DFT results

ZrSnS4 (space group P-4m2), -1% uniaxial strain along [001]
functional: PET-MAD-S 1.6+D3(BJ) (machine-learned potential)
mean atomic volume: 23.2 Å^3/atom

InBAl2N4 (space group P3m1)
functional: GW (G0W0 from HSE06)
calculated energy gap: 2.64 eV

CrPd2 (space group P21/m), +2.4% biaxial strain in the (001) plane
functional: PBEsol
lattice constant a: 3.850 Å
lattice parameter b: 4.000 Å
c-axis length: 5.893 Å
crystal density: 10.24 g/cm3
mean nearest-neighbour (NN) spacing: 2.638 Å
smallest first-neighbour distance of palladium: 2.634 Å

Tl4HClBr2 (space group P2/m)
functional: PET-OMAD-S (machine-learned potential)
lowest Γ-point phonon frequency excluding acoustic modes (imaginary reported as negative): -173.0 cm-1

ordered MgS0.25Se0.5Te0.25 (space group C222), -1.6% uniaxial strain along [001]
functional: r²SCAN
longest S bond length in the first coordination shell: 2.473 Å
⟨ε_⊥⟩: 0.657 %

Mn3AlB4 (space group Pmmm)
functional: PBEsol
net magnetization: 0.26 Bohr magnetons per atom

SnTeS4 (space group P-1), +1% biaxial strain in the (100) plane, other dimensions held
functional: evGW@r2SCAN
calculated smallest valence-to-conduction band gap at the same k-point: 1.814 eV

Mg3Al2S5Se (space group R3)
functional: r2SCANh
calculated energy gap: 3.93 eV